Ag2Ta2Se5S in Cm, +2% uniaxial strain along [010] by DFT-r2SCAN => N(E) within ~0.2 eV of E$_{F}$ 0.022 states/eV per atom, strain energy 3.402 meV atom⁻¹, axial stress under uniaxial loading (tensile positive) 2.615 GPa
Y3NbO7 in Cmcm, +2.4% biaxial strain in the (001) plane, other dimensions held by PBE0 => calculated direct gap E$_{g}$,dir 5.369 eV